GGA-PBEsol run on HfZrO4 (space group Pc), -1.6% biaxial strain in the (001) plane finished: energy relative to the unstrained cell = 7.636 meV/atom, mean in-plane stress, positive in tension = -6.514 GPa, hole mass (harmonic mean over directions) = 1.887 m_e
MACE-MPA-0 (machine-learned potential) run on Al2Ta3Sc3N2 (space group Amm2, no. 38), uniaxially strained by +3% along [100], zero transverse strain finished: energy relative to the unstrained cell = 8.171 meV/atom, uniaxial stress, positive in tension = 5.372 GPa
MACE-MPA-0 (machine-learned potential) run on Ni2CaO4 (space group I4_1/a, no. 88), +3.6% equibiaxial strain in (001), other strain components zero finished: energy relative to the unstrained cell = 16.71 meV/atom, mean in-plane stress, positive in tension = 6.075 GPa
MACE-MPA-0 (machine-learned potential) run on MnCdTe2 (space group Cm, no. 8), uniaxial strain ε = +1.2% along [010] finished: energy relative to the unstrained cell = 0.619 meV/atom, uniaxial stress, positive in tension = 0.467 GPa